Computed values

PET-OMat-S (machine-learned potential) gives Ba3SrAg4Se6 in Cm (-0.5% biaxial strain in the (100) plane) (remark: without LO-TO splitting) a highest Γ-point phonon frequency of 165 cm-1.
PET-OMAD-S (machine-learned potential) predicts that Rb1 S2 Sc1 in #166 (in the RbYS2 lattice) (remark: without LO-TO splitting) has a highest Γ-point phonon frequency of 286 cm-1.
hybrid DFT (HSE06) gives V5Pb in Cmmm (remark: without LO-TO splitting) a highest Γ-point phonon frequency of 327 cm-1.
MACE-MPA-0 (machine-learned potential) gives Ba2ScO3 in Immm (remark: without LO-TO splitting) a highest Γ-point phonon frequency of 387 cm-1.
DFT (r2SCAN) gives Ga5 N4 Sb1 in #44 (remark: without LO-TO splitting) a highest Γ-point phonon frequency of 663 cm-1.
DFT (r2SCAN) gives Al4 As2 N1 P1 in #156 (remark: without LO-TO splitting) a highest Γ-point phonon frequency of 713 cm-1.
DFT (PBEsol) gives Ca1 Hf2 O6 Sr1 in #44 (remark: without LO-TO splitting) a highest Γ-point phonon frequency of 802 cm-1.
DFT (PBEsol) predicts that TiAg in P4/mmm (remark: without LO-TO splitting) has a highest Γ-point phonon frequency of 217 cm-1.
PET-OMAD-S (machine-learned potential) predicts that Li1 Pd1 Rh1 Zn1 in #216 (remark: without LO-TO splitting) has a highest Γ-point phonon frequency of 410 cm-1.
DFT (PBEsol) gives Ge2SeTe in I-42d (remark: without LO-TO splitting) a highest Γ-point phonon frequency of 182 cm-1.
PET-OMAD-S (machine-learned potential) predicts that Ca2AgY in P4mm (remark: without LO-TO splitting) has a highest Γ-point phonon frequency of 160 cm-1.
DFT-LDA predicts that stannite Cu2CdSiTe4 in I-42m (remark: without LO-TO splitting) has a highest Γ-point phonon frequency of 357 cm-1.
DFT (PBEsol) gives Ba4 Br1 I1 P2 in #10 (remark: without LO-TO splitting) a highest Γ-point phonon frequency of 224 cm-1.
r2SCAN+D3(BJ) gives Ga2 O11 Si3 Sn1 in #1 (remark: without LO-TO splitting) a highest Γ-point phonon frequency of 1102 cm-1.
DFT (PBEsol) gives Cd1 Hg1 Se2 in #156 (remark: without LO-TO splitting) a highest Γ-point phonon frequency of 185 cm-1.
PET-OMAD-S+D3(BJ) (machine-learned potential) predicts that TlNaS in P4/nmm (remark: without LO-TO splitting) has a highest Γ-point phonon frequency of 235 cm-1.